crystal & case & theory & remark & isotropic HFCC for ¹³C [MHz] & ¹³C anisotropic hyperfine parameter b (A∥ = a + 2b) [MHz] & Voronoi atomic spin population ρ [electrons] \\
\hline
4H-carborundum & N in an interstitial position next to N in an interstitial position (N$_\text{i}$–N$_\text{i}$), 4H polytype, charge -1, spin 1/2, about C1 symmetry, nucleus: C with 2 N at 1.38 to 1.40 Å and 2 Si at 1.84 to 1.86 Å, 1.38 Å from the atom with the most spin & PBEsol on HSE06 geometries & this charge is never the stable one & -10.2 & 8.63 & 0.076 \\